First-principles data

r2SCAN-D4/SMD//B3LYP-D4 predicts that H$_3$PO$_4$-assisted aqueous Si–N bond hydrolysis at Si(OH)$_2$-NH in the cyclic silicon nitride cluster model Si(OH)$_2$NH(SiH$_2$NH) (3 extra explicit H2O, [etchant] = 1 M, associative pathway) (remark: this method missed its lab check; ωB97M-V's Si-N barriers are far below those from measured etch rates) has a Gibbs energy barrier at 25 °C (largest rise from the reactants or any minimum reached first) of 15.0 kJ/mol and a log10 of the Eyring rate per bond in s⁻¹ (25 °C, 1 mol/L of etchant) of 10.2.
DLPNO-CCSD(T)/CBS//B3LYP-D4 plus ωB97M-V/SMD solvation gives the breaking of the Si-N bond by HF$_2$⁻(aq) in SiN_x modeled as the cluster Si(NHSiH$_3$)$_2$(NH$_2$)-NH$_2$ (3 additional explicit H₂O, etchant at 1 mol L⁻¹, alternative pathway (associative) rather than the lowest found) (remark: this method missed its lab check; ωB97M-V's Si-N barriers are far below those from measured etch rates) a Gibbs energy barrier at 25 °C (largest rise from the reactants or any minimum reached first) of 44.1 kJ/mol.
LC-ωPBE-D3(BJ)/SMD//B3LYP-D4 gives aqueous Si–Si bond cleavage in SiH(SiH$_3$)$_2$-SiH$_3$ (a cluster model of silicon) by H2O with the assistance of HF (with 3 extra water molecules treated explicitly, 1 mol L⁻¹ etchant, direct pathway involving no adduct) (remark: this method missed its lab check) a Gibbs energy barrier at 25 °C (largest rise from the reactants or any minimum reached first) of 162.9 kJ/mol and a log10 of the Eyring rate per bond in s⁻¹ (25 °C, 1 mol/L of etchant) of -15.7.
ωB97M-V/SMD//B3LYP-D4 predicts that aqueous-phase oxidation by the HO$_2$⁻ anion of the Ge–H bond in SiGe modeled as a GeH(SiH$_3$)(OH)–H cluster (multistep oxidation in 1 M etchant with 3 extra explicit solvent waters) (remark: this method missed its lab check; probably too high, as this functional overestimates saddles with a long O-O bond; ωB97M-V's barriers for Ge and SiGe are far above those from measured etch rates) has a Gibbs energy barrier at 25 °C (largest rise from the reactants or any minimum reached first) of 113.7 kJ/mol, a log10 of the Eyring rate per bond in s⁻¹ (25 °C, 1 mol/L of etchant) of -7.1 and a log10 of the second-order Eyring rate constant per bond in L mol⁻¹ s⁻¹ (25 °C, dilute limit) of -7.1.
ωB97M-V/C-PCM//B3LYP-D4 predicts that Si–H bond cleavage by water, assisted by aqueous NH$_3$, in Si(SiH$_3$)$_3$-H (a cluster model of Si) (3 extra explicit H2O, [etchant] = 1 M, associative pathway) (remark: this method missed its lab check) has a Gibbs energy barrier at 25 °C (largest rise from the reactants or any minimum reached first) of 114.7 kJ/mol and a log10 of the Eyring rate per bond in s⁻¹ (25 °C, 1 mol/L of etchant) of -7.3.
PBE0-D3(BJ)/SMD//B3LYP-D4 predicts that the aqueous cleavage of the B-O bond of [B(OH)3-OSiH3]⁻ (a cluster model of borosilicate glass) by water (3 further explicit waters, in pure water, dissociative path) (remark: this method missed its lab check) has a Gibbs energy barrier at 25 °C (largest rise from the reactants or any minimum reached first) of 38.1 kJ/mol and a log10 of the Eyring rate per bond in s⁻¹ (25 °C, in pure water) of 6.1.
r2SCAN-D4/SMD//B3LYP-D4 gives the aqueous cleavage of the Si-F bond of Si(OH)3-F by NH3 (3 further explicit waters, etchant at 1 mol/L, associative path) (remark: this method missed its lab check) a Gibbs energy barrier at 25 °C (largest rise from the reactants or any minimum reached first) of 62.1 kJ/mol and a log10 of the Eyring rate per bond in s⁻¹ (25 °C, 1 mol/L of etchant) of 1.9.
ωB97M-V/C-PCM//B3LYP-D4 predicts that Si(CH$_3$)$_2$F–OSiH$_3$ + H$_3$PO$_4$ (aqueous Si–O cleavage, low-k organosilicate cluster model) (3 extra explicit H2O, [etchant] = 1 M, associative pathway) (remark: this method missed its lab check) has a Gibbs energy barrier at 25 °C (largest rise from the reactants or any minimum reached first) of 96.0 kJ/mol and a log10 of the Eyring rate per bond in s⁻¹ (25 °C, 1 mol/L of etchant) of -4.0.
ωB97M-V/SMD//B3LYP-D4 predicts that the aqueous cleavage of the B-O bond of [B(OH)2(OOH)-OH]⁻ by H2O2 (keeping its O-O bond) (dissociative reaction path, 1 M etchant, 3 added explicit waters) (remark: this method missed its lab check) has a Gibbs energy barrier at 25 °C (largest rise from the reactants or any minimum reached first) of 63.4 kJ/mol, a log10 of the Eyring rate per bond in s⁻¹ (25 °C, 1 mol/L of etchant) of 1.7 and a log10 of the second-order Eyring rate constant per bond in L mol⁻¹ s⁻¹ (25 °C, dilute limit) of 1.7.
r2SCAN-D4/SMD//B3LYP-D4 predicts that the aqueous Hf(OH)$_3$-OHf(OH)$_3$ + HCl reaction (Hf–O cleavage, HfO$_2$ cluster model) (route starting with metal binding of the new group, in 1 M pre-associated etchant with 3 extra explicit solvent waters) (remark: this method missed its lab check; the metal has fewer neighbors than in many solids, so may react far more easily than its film; the metal may hold too few waters; ωB97M-V's barriers on metals are below measured ones; forms with a further bridge, which can be much lower, were left out) has a Gibbs energy barrier at 25 °C (largest rise from the reactants or any minimum reached first) of 49.6 kJ/mol and a log10 of the Eyring rate per bond in s⁻¹ (25 °C, 1 mol/L of preassociated etchant) of 4.1.
r2SCAN-D4/SMD//B3LYP-D4 gives Ge–Si bond oxidation in Ge(SiH$_3$)(OH)$_2$-SiH$_3$ (SiGe model cluster) by aqueous HO$_2$⁻ (multistep oxidation in 1 M etchant with 6 extra explicit solvent waters) (remark: this method missed its lab check; ωB97M-V's barriers for Ge and SiGe are far above those from measured etch rates) a Gibbs energy barrier at 25 °C (largest rise from the reactants or any minimum reached first) of 15.5 kJ/mol and a log10 of the Eyring rate per bond in s⁻¹ (25 °C, 1 mol/L of etchant) of 10.1.
ωB97M-V/C-PCM//B3LYP-D4 predicts that aqueous-phase oxidation by the HO$_2$⁻ anion of the Ge–H bond in SiGe modeled as a Ge(GeH$_3$)$_2$(SiH$_3$)–H cluster (microsolvated by 3 additional waters, 1 mol/L etchant, concerted oxidation) (remark: this method missed its lab check; B3LYP-D4 and ωB97M-V disagree, so the saddle may be misplaced; probably too high, as this functional overestimates saddles with a long O-O bond; ωB97M-V's barriers for Ge and SiGe are far above those from measured etch rates) has a Gibbs energy barrier at 25 °C (largest rise from the reactants or any minimum reached first) of 134.0 kJ/mol and a log10 of the Eyring rate per bond in s⁻¹ (25 °C, 1 mol/L of etchant) of -10.7.
LC-ωPBE-D3(BJ)/SMD//B3LYP-D4 gives Si-H bond breaking by aqueous OH⁻ etchant on silicon (SiH(SiH$_3$)$_2$-H cluster model) (1 further explicit water, etchant at 1 mol/L, associative path) (remark: this method missed its lab check; with so few waters the separated reactants lie too high, so the etchant seems too reactive) a Gibbs energy barrier at 25 °C (largest rise from the reactants or any minimum reached first) of 48.4 kJ/mol and a log10 of the Eyring rate per bond in s⁻¹ (25 °C, 1 mol/L of etchant) of 4.3.
r2SCAN-D4/SMD//B3LYP-D4 predicts that the aqueous Al(OH)$_2$(H$_2$O)-NHAl(OH)$_2$(H$_2$O) + HF reaction (Al–N cleavage, AlN cluster model) (3 additional explicit water molecules, 1 M etchant, pathway in which the metal first binds the incoming group) (remark: this method missed its lab check; the metal has fewer neighbors than in many solids, so may react far more easily than its film; the metal may hold too few waters; ωB97M-V's barriers on metals are below measured ones; forms with a further bridge, which can be much lower, were left out) has a Gibbs energy barrier at 25 °C (largest rise from the reactants or any minimum reached first) of 47.9 kJ/mol and a log10 of the Eyring rate per bond in s⁻¹ (25 °C, 1 mol/L of etchant) of 4.4.
PBE0-D3(BJ)/SMD//B3LYP-D4 predicts that Ge–O bond cleavage in Ge(OH)F$_2$-OGe(OH)$_3$ (a cluster model of GeO$_2$) by H$_2$O$_2$ in aqueous solution with the reagent's O–O bond left intact (3 extra explicit H2O, [etchant] = 1 M, associative pathway) (remark: this method missed its lab check) has a Gibbs energy barrier at 25 °C (largest rise from the reactants or any minimum reached first) of 34.4 kJ/mol and a log10 of the Eyring rate per bond in s⁻¹ (25 °C, 1 mol/L of etchant) of 6.8.
LC-ωPBE-D3(BJ)/SMD//B3LYP-D4 predicts that Si-Si bond cleavage in SiHF$_2$-SiH$_3$ (a cluster model of silicon) by F⁻ in aqueous solution (3 extra explicit H2O, [etchant] = 1 M, associative pathway) (remark: this method missed its lab check) has a Gibbs energy barrier at 25 °C (largest rise from the reactants or any minimum reached first) of 83.6 kJ/mol and a log10 of the Eyring rate per bond in s⁻¹ (25 °C, 1 mol/L of etchant) of -1.8.